HSE06+D3(BJ) predicts that an O dangling bond (backed by two Hf) near the interface of amorphous HfO2 on monolayer WS2 (1.2 Å into the amorphous HfO2 from interface 1) (remark: one site in one model; one charge is only metastable; the glass itself may hold the carrier; this method missed its lab check; includes rebonding) has a vertical level above valence band of monolayer WS2 (charge 0 to -1) of 1.33 eV, a lattice relaxation energy following the vertical 0 → -1 transition of 1.71 eV and an offset ΔQ of the potential energy minima in the configuration coordinate diagram, 0/-1 of 10.9 amu^½ Å.